compound; symmetry; system; theory; remark; result
reactant complex (RC) of the oxidative addition RuH2(PF3)3(g) + SiH2Cl2(g) → RuH3(SiHCl2)(PF3)3(g); -; calculated as a singlet; PW6B95-D3(BJ)//ωB97X-D3(BJ); not checked against measurements; enthalpy relative to the separated reactants at 298 K -70.6 kJ/mol
V_As defect in the interface region of Al2O3 on In0.5Ga0.5As(110); -; at 7.1 Å into In0.5Ga0.5As off interface 1, the In0.5Ga0.5As (110) upper face bordering Al2O3, with bonds to 2 Ga and 2 In; TASK; "one site in one model; the same calculation in HSE06 missed its lab check"; energy of the +1/-1 transition level relative to the valence-band edge of In0.5Ga0.5As 0.42 eV
the reaction MoI4* + SiCl3* → MoI3* + SiCl3I* on Si-terminated Mo5Si3(110); -; -; harmonic transition-state theory on RPBE//rev-vdW-DF2; only an estimate, as no saddle converged; "log10 of the forward rate constant in s⁻¹ at 200 °C, per site at unit coverages -13.1; log10 of the forward rate constant in s⁻¹ at 300 °C, per site at unit coverages -8.2; log10 of the forward rate constant in s⁻¹ at 400 °C, per site at unit coverages -4.8; base-10 logarithm of the per-site reverse rate constant in s⁻¹ at 300 °C and unit coverages -14.1"
short-circuited metal-ferroelectric-metal capacitor with (001)-oriented Pca21 Hf0.5Zr0.5O2 and IrAl(110) electrodes; -; film thickness 8 cation planes, chemically ordered alloy, CsCl-structured IrAl strained in-plane to match the film, atomically sharp interfaces, single-domain state, P measured from cubic fluorite; TASK on r²SCAN+rVV10 geometries; "the same calculation in r2SCAN+rVV10 missed its lab check; includes any change in the interface's bonding"; change in electron barrier height on polarisation reversal (pointing away from the electrode minus towards it) -0.28 eV
amorphous InGaZnO4 quenched at 3 K/ps; -; "Zn atom (bonded to 4 O; 2.60 Å from the defect) at interstitial H (charge -1; as a hydroxyl; nearest metals Zn at 2.5 Å, In at 2.5 Å, Zn at 2.5 Å, In at 2.6 Å and Zn at 2.6 Å)"; HSE06 on r²SCAN geometries; "such values missed their lab check; a learned potential made the glass; it may ionize in a larger cell; metals trap two of the electrons, and in HSE06 such forms are almost never as stable as charge +1; includes a lasting rearrangement of the glass"; ⁶⁷Zn NMR quadrupolar coupling parameter C_Q -17.3 MHz
Ge-H bond oxidation by aqueous HO2⁻ (SiGe cluster model Ge(GeH3)(SiH3)2-H); -; oxidation in a single elementary step, 1 molar etchant, 3 more waters included explicitly; LC-ωPBE-D3(BJ)/SMD//B3LYP-D4; "this method missed its lab check; ωB97M-V's barriers for Ge and SiGe are far above those from measured etch rates"; "Δ‡G at 25 °C (greatest increase from the reactants or any preceding local minimum) 152.3 kJ/mol; log10(k_Eyring/s⁻¹) per bond at 25 °C with 1 mol/L etchant -13.9"
non-polar Pbcn phase of HfO2 with 9.38% of the cations replaced by Ga and 9.38% by V; -; unstressed, disorder represented by a single Hf26Ga3V3O64 quasirandom cell; r²SCAN+rVV10; not checked against measurements; ΔE vs. Pca2_1 2.1 meV per formula unit
a-In–Ga–Zn–O with cation ratio In:Ga:Zn = 10:1:1; -; In atom (bonded to 6 O at 2.12 to 2.50 Å) (the higher in coupling of 2 such), defect-free, melt-quenched sample 6; LAK on r²SCAN geometries; "such values missed their lab check, which had only other elements; a learned potential made the glass"; QCC C_Q for In-115 157 MHz
cubic ordered Ga0.25Al0.75P; P-43m, cubic; W substitutional on Al (W_{Al}), alloy with ordered site occupancies; r²SCAN; this charge state isn't settled; QTAIM charge of the W atom with the defect in the -1 charge state 0.88 e
near-interface In vacancy at Al2O3 on In-terminated InP(001); -; 9.4 Å into the InP from interface 2, the lower cation-terminated (001) face of InP against Al2O3, at a site bonded to 4 P; r²SCAN; "one site in one model; the defect moves or rebonds away from this site; the same calculation in HSE06 missed its lab check"; "U_eff (q = 0) 0.12 eV; U_eff (q = -1) -0.49 eV; U_eff (q = -2) 0.24 eV"
CoSi2(111) (Si-terminated)/Ru(0001) CSL interface with W in place of Co; -; solute coverage 1 atom per 0.86 nm², 7:13 coincidence cell, 5.2° rotation, Ru strained 2% and 2%; RPBE; "the same calculation in r2SCAN missed its lab check; an idealized interface, with no sites tried inside the Ru; the conductor would break within itself first"; solute-induced change in the work of separation per solute atom in the Rice-Wang model, solute on the CoSi2 side after fracture (negative = embrittling) 1.24 eV
sigma-9 (114)[1-10] symmetric tilt grain boundary in bcc Mo containing Na; -; areal solute density 1/0.84 nm⁻²; GGA-PBEsol; only its sign in r2SCAN was checked against measurements; solute-induced change in the work of separation per solute atom in the Rice-Wang model, solute staying where cleavage leaves it (negative = embrittling) -1.95 eV
the reaction IrCp(CO)2* → IrCp(CO)* + CO* on Ir(111) precovered with 3.7 NH per nm²; -; 1.61 nm² cell; RPBE//rev-vdW-DF2; "the layer has a lower arrangement that the search missed; the search may have missed a lower arrangement of the layer"; transition-state energy referenced to the vapour-phase reactant -0.16 eV
3C-SiC; F-43m, cubic; Fe substitutional on C (Fe_{C}), 1 × 10²⁰ defects per cm³ in the +3 charge state, 3 unpaired spins each, iron displaced to an interstitial-like position next to its vacated site, excluding scattering by free carriers; HSE06 (partly with r²SCAN force constants) + T-matrix and Boltzmann transport; "the same calculation in r2SCAN missed its lab check on dopants that give free carriers; the defect's scattering is probably a little low; leaves out scattering by the defect's spin or reorientation; may not be converged in the phonon mesh; from a small supercell, whose images affect the defect strongly"; "lattice thermal conductivity (LTC) at T = 200 K 248 W m⁻¹ K⁻¹; lattice thermal conductivity (LTC) at T = 400 K 144 W m⁻¹ K⁻¹; lattice thermal conductivity (LTC) at T = 600 K 107 W m⁻¹ K⁻¹"
P6_3mc InN with a substitutional Sn_In concentration of 8.9×10²⁰ cm⁻³ (2.78% of In sites); -; neutral dopants arranged periodically, fixed undoped r2SCAN cell, without spin-orbit interaction; LAK on r²SCAN geometries; not checked against measurements; penetration of the Fermi level into the conduction band 1.521 eV
orthorhombic IrSi; Pnma, orthorhombic; vacancy-mediated Re diffusion, at an Ir lattice site with a paired Ir vacancy, cell axes ordered b < a < c; r²SCAN; "not checked against measurements; activation energies built on it missed their lab check"; "migration barrier E_m (∥ [010]) 3.02 eV; upper limit on the migration energy for diffusion in all three dimensions 3.14 eV; highest saddle-point energy for solute jumps, relative to the most stable solute–vacancy pair 3.02 eV"
amorphous Hf2Si2O5N2; -; reaction Hf-N + HCl → Hf-Cl + H-N of one molecule with one Hf-N bond, at one 2.12 Å bond picked for a low transition state, with the attacked Hf bonded to 3 O and 2 N, and the leaving N to 1 Si and 2 Hf at angles of 99° and 135° to the bond; r²SCAN on r²SCAN+rVV10 geometries; "the same calculation in r2SCAN+rVV10 missed its lab check on reaction energies; a learned potential made the glass; the search is unsure in glasses with a metal; the attacked bond doesn't fully break"; energy change on reaction, starting from the free gas and the gas-free glass (negative when favoured) 0.30 eV
gaseous SiEt; -; name: ethylsilicon; binary-encounter-Bethe (BEB) theory on G0W0 levels//ωB97X-D3(BJ); not checked against measurements; "electron-impact TICS at 50 eV 10.3 Å²; electron-impact TICS at 70 eV 10.4 Å²; electron-impact TICS at 100 eV 9.66 Å²; electron-impact TICS at 200 eV 7.23 Å²; electron-impact TICS at 500 eV 4.06 Å²; electron-impact TICS at 1000 eV 2.42 Å²"
reactant complex (RC) for the ligand-exchange reaction ReF6 + TiCl4 → ReClF5 + TiCl3F in the gas phase; -; doublet spin state; PW6B95-D3(BJ)//ωB97X-D3(BJ); "not checked against measurements; strong spin-orbit coupling is left out"; enthalpy relative to the separated reactants at 298 K -11.1 kJ/mol
gaseous Fe(CO)4(PF3); -; name: tetracarbonyl(trifluorophosphine)iron; ωB97M-V without VV10//ωB97X-D3(BJ); -; molecular dipole moment 0.41 D
surface reaction POF3_ads → PF3_ads + O_ads on single-crystal Rh(100); -; -; r²SCAN+rVV10//rev-vdW-DF2; not checked against measurements; ΔE_r (each adsorbed species calculated separately) -0.44 eV
reaction AlCpCl2* → AlCl2* + (Cp)* on Al-terminated D023-ZrAl3(110); -; -; r²SCAN+rVV10//rev-vdW-DF2; the same calculation in rev-vdW-DF2 missed its lab check; "activation energy (E_a) relative to the adsorbed reactant state 0.36 eV; transition-state energy referenced to the vapour-phase reactant -1.95 eV"
orthorhombic MoN; Pnma, orthorhombic; Na in solid solution, element-rich limits at μ_i = μ_i(pure element) or where a vacancy formation energy reaches zero, other compounds neglected; PBEsol on r²SCAN geometries; "the same calculation in r2SCAN missed its lab check; the perfect host can distort, which makes this less sure; this route is in doubt"; "activation energy for Mo-vacancy-mediated diffusion at equilibrium under Mo-rich conditions, referenced to the most stable site 3.92 eV; Q (V_Mo mechanism, equilibrium, N-rich, from the most stable site) 2.85 eV"
the aqueous cleavage of the Si-As bond of SiH2(OH)-AsH2 (a cluster model of arsenic-doped silicon) by acid hydrolysis with H3O⁺; -; 3 further explicit waters, etchant at 1 mol/L, associative path; r²SCAN-D4/SMD//B3LYP-D4; "this method missed its lab check; probably too high, as the hydronium must stay beside the bond"; "ΔG(separated reactants → reactant complex) at 25 °C 27.5 kJ/mol; ΔG_TS1 relative to infinitely separated reactants (transfer of 2 H), 25 °C 72.8 kJ/mol; G_rel of the first intermediate (uncleaved bond) at 25 °C, referenced to the free reactants 63.1 kJ/mol; Gibbs free energy of the second intermediate (adduct) relative to the separated reactants at 25 °C 41.7 kJ/mol; ΔG_PC relative to isolated reactants (T = 25 °C) -28.1 kJ/mol"
monoclinic ZrO2(010) sandwiched between TiN(001) electrodes with an excess of 5.5 O atoms/nm²; -; "N atom (bonded to 4 Ti at 1.94 to 2.29 Å and 1 La at 2.40 Å; bonded to the added La; 0.3 Å into the electrode from the electrode's outer plane) at La on Ti's site (0.6 Å outside the electrode's outer plane) in a stack"; r²SCAN ΔSCF; "atoms' shifts narrowly missed their lab check; one small model of the interface"; "N 1s CEBE (zero at E_F, scale calibrated to one measured line) 396.02 eV; N 1s core-level shift relative to the mean binding energy inside the defect-free electrode -1.16 eV"
cubic HfN; Fm-3m, cubic; free-standing [100] NW (diameter 1.02 nm), 32 atoms per unit cell, composition Hf16N16, T = 300 K, transport along the wire axis; PBEsol on rescaled r²SCAN geometries; not checked against measurements; "Sharvin conductance 10.3 G₀; ballistic conductance normalised to cross-sectional area 0.995 ×10¹⁵ S/m²; area-normalized ballistic conductance relative to bulk 0.923; CRTA conductivity divided by the bulk value at identical τ 0.545"
amorphous Al2O3 capacitor with W(110) electrodes and 6.2 excess O atoms per nm²; -; "W atom (bonded to 2 O at 2.02 to 2.10 Å and 7 W at 2.67 to 3.20 Å; bonded to the added O; in the electrode's outer plane) at interstitial O (1.3 Å outside the electrode's outer plane) in a stack"; r²SCAN; "one small model of the interface; the stack has a lower, rebuilt form"; Bader charge on W in the ground state 0.60 e
m-HfO2; -; complex of a N substitutional on O and a Ta substitutional on Hf (N_{O}–Ta_{Hf}), oxygen site having 3 hafnium neighbours, mean distance 2.08 Å, excess of spin-up over spin-down worth 1 μB at charge +3 and 0 μB at charge +2, charge +2 relaxed to a metastable form; HISS; "one charge is never the lowest (negative U); the pair isn't bound at some charges; such values missed their lab check"; spectral width of the emission at T = 0 K (e⁻ capture, initial q = +3) 0.56 eV
interstitial B at the coincidence interface of Si-terminated CoSi2(111) with N-terminated WC-type TaN(0001); -; one solute atom per 0.86 nm², matched at 7:12 surface cells, rotated by 10.9°, TaN strained by -2.2% and -2.2%; r²SCAN; "not checked against measurements; an idealized interface, with no sites tried inside the TaN; it's nearly two separate defects in one place; a lower structure may exist; the clean interface may be only metastable; on the faces it's nearly two separate defects; the conductor would break within itself first; the fracture surfaces are metastable"; free-surface segregation energy from its most stable form, which pushes one Co off its site into an interstice, in bulk CoSi2 (negative if bound) (solute on the CoSi2 fracture surface) -0.78 eV
Mo2C; Pbcn; interstitial Be; r²SCAN; not checked against measurements; E_sol(Be) vs. bulk Be 1.70 eV
tetragonal SiO2; P4_12_12, tetragonal; low cristobalite, [100] uniaxial tensile loading, transverse and shear stresses relaxed; GGA-PBEsol; the structure may change to another form before the highest stress; "true stress at 7.8% elongation 4.94 GPa; true stress at 8.1% elongation 5.46 GPa; true stress at 8.8% elongation 6.40 GPa; true stress at 10% elongation 8.30 GPa; true stress at 12.5% elongation 11.8 GPa; true stress at 15% elongation 15.7 GPa"
In-Zn-O in the amorphous phase (In:Zn at. ratio 2:1); -; "In atom (bonded to 5 O and 1 H; to 4 O without the defect; 1.89 Å from the defect) at an O vacancy holding two H (charge 0; as two H on metals; the missing O was bonded to 2 In and 2 Zn; nearest metals Zn at 2.1 Å, In at 2.3 Å, In at 2.5 Å, In at 3.0 Å and Zn at 3.3 Å)"; r²SCAN; "such values missed their lab check, which had only other elements; a learned potential made the glass; includes a lasting rearrangement of the glass"; "QCC C_Q for In-115 -176 MHz; EFG asymmetry parameter η 0.78"